Formula & System & Method & Remark & Result \\
\hline
bare W(100) & one impact of a neutral 25 eV He atom, incident along the normal, on a line that passes 1.21 Å from W at the top and 1.58 Å from W at the top, slab at 0 K & PBEsol on r²SCAN geometries & not checked against measurements; the slab is thin for this impact; one trajectory, not a mean & post-impact energy change, relaxed slab holding the He plus departed species at rest, referenced to the pristine slab plus free projectile 5.59 eV \\
single-silanol α-cristobalite SiO2(101) (4.9 nm⁻²) dosed with 2.5 nm⁻² HCl & one impact of a neutral 50 eV Ar atom, incident along the normal, on a line that passes 1.64 Å from O 0.3 Å below the top and 1.97 Å from H at the top, slab at 0 K & RPBE on r²SCAN geometries & not checked against measurements; a longer run might end differently; one trajectory, not a mean & post-impact energy change, relaxed slab holding the Ar plus departed species at rest, referenced to the pristine slab plus free projectile 11.39 eV \\
(0001) surface of β-Si3N4 bearing 6.0 OH and 6.0 NH per nm² & one impact of a neutral 50 eV Ar atom, incident along the normal, aimed at a point 0.1 Å from the highest Si atom, on a line that passes 0.96 Å from O 1.2 Å above the top and 1.84 Å from H 1.1 Å above the top, slab at 0 K & RPBE on r²SCAN geometries & not checked against measurements; one trajectory, not a mean & total-energy difference, final state (relaxed slab, departed species at rest) minus initial state (undisturbed slab, free projectile) 3.38 eV \\
hydroxylated monoclinic HfO2(001), with 7.6 bridging OH per nm², after adding 7.6 HF per nm² & one impact of a neutral 50 eV Ar atom, incident along the normal, aimed at a point 0.1 Å from the highest Hf atom, on a line that passes 0.70 Å from F at the top and 1.99 Å from H at the top, slab at 0 K & PBEsol on r²SCAN geometries & not checked against measurements; a longer run might end differently; an atom too slow to escape was removed all the same; one trajectory, not a mean & total-energy difference, final state (relaxed slab, departed species at rest) minus initial state (undisturbed slab, free projectile) 4.41 eV \\
clean Ge(100) surface with the p(2×2) buckled-dimer reconstruction & one impact of a neutral 50 eV Ar atom, incident along the normal, on a line that passes 0.78 Å from Ge 3.0 Å below the top and 1.28 Å from Ge 4.4 Å below the top, slab at 0 K & PBEsol on r²SCAN geometries & not checked against measurements; not converged with the k-mesh; one trajectory, not a mean & total-energy difference, final state (relaxed slab, departed species at rest) minus initial state (undisturbed slab, free projectile) 10.48 eV \\
Mo(110), with half a layer of O in threefold hollows (2×1) & one impact of a neutral 50 eV Ar atom, incident at 75° from the normal, on a line that passes 1.77 Å from O 1.1 Å above the top and 0.94 Å from O 1.1 Å above the top, slab at 0 K & r²SCAN+rVV10 on r²SCAN geometries & not checked against measurements; one trajectory, not a mean & total-energy difference, final state (relaxed slab, departed species at rest) minus initial state (undisturbed slab, free projectile) 0.43 eV \\
WSe2 in the monolayer limit & one impact of a neutral 35 eV Ar atom, incident along the normal, aimed at a point 0.1 Å from the highest atom, which is Se, on a line that passes 0.10 Å from Se at the top and 1.81 Å from W 1.7 Å below the top, slab at 0 K & PBEsol on r²SCAN geometries & not checked against measurements; one trajectory, not a mean & total-energy difference, final state (relaxed slab, departed species at rest) minus initial state (undisturbed slab, free projectile) 5.95 eV \\
GaN(0001), with three Cl for every four top Ga atoms & one impact of a neutral 15 eV Ar atom, incident along the normal, aimed at a point 0.1 Å from the highest atom, which is Cl, on a line that passes 0.13 Å from Cl 2.1 Å above the top and 0.40 Å from Ga at the top, slab at 0 K & r²SCAN & not checked against measurements; one trajectory, not a mean; too near zero to tell its sign & total-energy difference, final state (relaxed slab, departed species at rest) minus initial state (undisturbed slab, free projectile) 0.01 eV \\